Calculated properties

| Compound | Symmetry | System | Theory | Bader charge of the C atom in charge state +6 [e] | Bader charge of the C atom in charge state +2 [e] | Bader charge of the C atom in charge state -2 [e] |
|---|---|---|---|---|---|---|
| stibnite diantimony trisulfide | Pnma, No. 62 | substitutional C on the S site, substitutional on Wyckoff letter c (multiplicity 4), antimony coordination number 3, mean neighbour distance 2.72 Å | r²SCAN+rVV10 | -1.02 | -0.77 | -1.44 |